Simulation summary

Within LAK on r2SCAN geometries, a Zn atom (bonded to 4 O; 2.62 Å from the defect) at an O vacancy holding one H (charge +1; as H on metal; the missing O was bonded to 1 Ga and 3 Zn; nearest metals Zn at 1.8 Å, Zn at 1.8 Å, Zn at 2.7 Å, Zn at 2.9 Å and Ga at 2.9 Å) in amorphous InGaZnO_x (In/Ga/Zn molar ratio 1/3/6) (remark: such values missed their lab check; a learned potential made the glass; includes a lasting rearrangement of the glass) is found to have a quadrupole coupling C_Q of ⁶⁷Zn of 28.5 MHz.
Within HSE06 on r2SCAN geometries, a Zn atom (bonded to 4 O; 2.86 Å from the defect) at an O vacancy (charge +2; the missing O was bonded to 1 Ga and 3 Zn; nearest metals Zn at 2.1 Å, Ga at 2.3 Å, Zn at 2.5 Å, Zn at 2.7 Å and Zn at 2.9 Å) in non-crystalline Ga-Zn oxide of metal composition Ga:Zn = 1:2 (remark: such values missed their lab check; a learned potential made the glass; includes a lasting rearrangement of the glass) is found to have a quadrupole coupling C_Q of ⁶⁷Zn of -20.8 MHz.
A Zn atom (bonded to 4 O; 3.04 Å from the defect) at an O vacancy holding two H (charge +2; as one H on metal and a hydroxyl; the missing O was bonded to 4 Zn; nearest metals Zn at 1.9 Å, Zn at 1.9 Å, Zn at 2.3 Å, Zn at 2.9 Å and Zn at 3.1 Å) in non-crystalline Ga-Zn oxide of metal composition Ga:Zn = 1:5 was studied in LAK on r2SCAN geometries (remark: such values missed their lab check; a learned potential made the glass), where its quadrupole coupling C_Q of ⁶⁷Zn equals 20.2 MHz.
A Zn atom (bonded to 5 O; to 4 O without the defect; 2.41 Å from the defect) at interstitial H (charge +1; as a hydroxyl; nearest metals Zn at 2.4 Å, Zn at 2.4 Å, Zn at 2.5 Å, Zn at 2.8 Å and Zn at 2.8 Å) in non-crystalline In-Zn oxide of metal composition In:Zn = 1:5 was studied in DFT (r2SCAN) (remark: such values missed their lab check; a learned potential made the glass), where its quadrupole coupling C_Q of ⁶⁷Zn equals -11.8 MHz and its field-gradient asymmetry η equals 0.47.